* Al2CS in I-42d: LDA (remark: doubtful) directionally averaged hole effective mass (harmonic mean) 0.497 mₑ
* Cr3Si (trichromium silicide) in Fm-3m, uniaxial ε_[001] = +1.6%, ε⊥ = 0: SevenNet-0 (machine-learned potential) E_strain 2.608 meV atom⁻¹, σ (uniaxial, tension positive) 4.505 GPa
* rubidium thorium gold selenide (Rb2ThAu2Se4) in C2/m, at the lattice parameters of Rb2ThAu2Te4: r²SCAN (remark: without LO-TO splitting) ω_max(Γ) 175 cm-1
* ScAt3 in Cmcm: r2SCAN+D3(BJ) directionally averaged hole effective mass (harmonic mean) 0.356 mₑ
* WN (tungsten mononitride) in P-62m: rVV10 density of states N(E) averaged over approximately EF ± 0.2 eV 0.817 states/eV per atom
* Mg4Sb5As3 in P1: PET-OMat-S (machine-learned potential) average volume per atom 33.0 Å³/atom
* intermetallic Ba2AuCu in P4/mmm: PBEsol lowest zone-centre optic mode frequency (negative when imaginary) 44.37 cm-1, phonon-limited basal-plane resistivity at 300 K 27.52 μΩ cm, 300 K lattice-scattering resistivity along c 30.45 μΩ cm, dimensionless electron–phonon coupling λel-ph 0.644, 300 K electron mean free path 4.199 nm
* K2Al2Po3Te in Fmm2: PBEsol average volume per atom 32.9 Å³/atom
* intermetallic MnIn in P6/mmm: PBEsol lowest zone-centre optic mode frequency (negative when imaginary) 33.03 cm-1
* yttrium scandium indium nitride (YSc2InN4) in Cmmm, under biaxial strain of -0.5% in the (001) plane: PET-OMAD-S (machine-learned potential) (remark: without LO-TO splitting) ω_max(Γ) 630 cm-1
* barium strontium calcium oxide (BaSr2Ca2O5) in C2/m: vdW-DF-cx electron effective mass 0.52 mₑ
* indium bismuth oxide (InBiO4) in Cmmm: PBEsol modulus of rigidity (Hill average) 59.14 GPa, VRH-averaged elastic modulus E 156.6 GPa, isotropic Poisson ratio (VRH) 0.324, polycrystalline longitudinal elastic wave velocity vl 5.331 km/s, transverse acoustic velocity vT in polycrystalline form 2.720 km/s, elastic Debye temperature θD 381.7 K
* Ba2TeSe2S in P1: WC (remark: doubtful: it includes the strain energy of another functional's geometry) enthalpy of mixing ΔH_mix from the P1 end members Ba2Se3S and Ba2Te3S -0.805 meV atom⁻¹
* AlIn3Si2S2 in C2: PET-MAD-S 1.6 (machine-learned potential) average volume per atom 25.6 Å³/atom
* beryllium zinc telluride (BeZn3Te4) in R3m, +4.5% shear deformation between [1-100] and [0001]: PET-OMAD-S (machine-learned potential) E_strain 3.884 meV atom⁻¹, shearing stress (τ) 1.059 GPa
* LiTiRhPb in F-43m, +1% uniaxial strain along [001], other dimensions held: r²SCAN mean distance to the closest neighbouring atom 2.762 Å, d_min(Ti–first shell) 2.762 Å, longest Ti bond length in the first coordination shell 2.762 Å
* hafnium tin oxide (HfSn3O8) in P-4m2, uniaxial ε_[001] = -1.5%, ε⊥ = 0: r²SCAN (remark: without LO-TO splitting) ω_max(Γ) 769 cm-1
* CsSn2F5 in I4/mmm: r²SCAN directionally averaged hole effective mass (harmonic mean) 0.993 mₑ
* intermetallic Pt3Cu2 in R-3m: MEAM (force field) (remark: without LO-TO splitting) ω_max(Γ) 169 cm-1
* barium rhodium cobalt phosphide (BaRhCoP2) in I-4m2, at the lattice parameters of BaRhCoAs2: HSE06 lowest zone-centre optic mode frequency (negative when imaginary) 66.56 cm-1
* HfOTe in P4/nmm: SevenNet-0 (machine-learned potential) average volume per atom 19.4 Å³/atom
* TiVGe in I4/mmm: PBEsol C33 324.9 GPa, C44 85.52 GPa, isotropic Poisson ratio (VRH) 0.327
* intermetallic RuCuAl2 in R3m: PET-OMat-S (machine-learned potential) E_f -0.27 eV/atom
* In3GaP3As in Amm2, under biaxial strain of +3% in the (001) plane: evGW0@r2SCAN calculated Eg^dir 0.948 eV
* Al2CO (aluminum monoxycarbide) in I-42d, under uniaxial strain of -1% in the [100] direction: PBEsol average volume per atom 11.2 Å³/atom
* intermetallic MgHfRuRh in F-43m: r²SCAN E_f -0.66 eV/atom
* Mg2Zn2CdS2Te3 in Cm: r²SCAN mean interatomic distance between cadmium and its 4 nearest neighbouring atoms 2.645 Å, mean interatomic distance between zinc and its 4 nearest neighbouring atoms 2.557 Å
* Ga4Al4TeSe7 in P3m1, under uniaxial strain of +2% in the [11-20] direction: r2SCAN+D3(BJ) ⟨ε⊥⟩ -0.471 %
* TiNbCN in R-3m: HISS+SOC density of states N(E) averaged over approximately EF ± 0.2 eV 0.246 states/eV per atom
* HfAu2Al in P63/mmc: vdW-DF2 average volume per atom 20.1 Å³/atom
* Mn4SSeTe2 in R3m: PBEsol+DMFT maximum PM-phase persistent d-shell moment 4.438 μ_B, highest instantaneous on-site magnetic moment of the d electrons 4.486 μ_B
* In3Ga2P4As in Imm2, -0.5% biaxial strain in the (001) plane: r²SCAN E_strain 0.405 meV atom⁻¹, mean in-plane stress σ∥ (positive = tensile) -0.545 GPa